DFT results

- wurtzite aluminum nitride (#186), yttrium-magnesium pair (Y_Al–Mg_Al), charge -1, atom: Mg with 4 N at 2.00 to 2.06 Å, part of the defect: r²SCAN ΔSCF (remark: such values missed their lab check, which had only other elements; the frozen core may make Mg's shifts 10 to 20% too large) Mg 2p core-level binding energy shift relative to substitutional Mg on the Al site in charge state -1 0.01 eV, initial-state contribution to the Mg 2p core-level shift relative to substitutional Mg on the Al site in charge state -1 0.05 eV, final-state relaxation contribution to the Mg 2p BE shift (reference: Mg on the Al sublattice at charge -1) -0.04 eV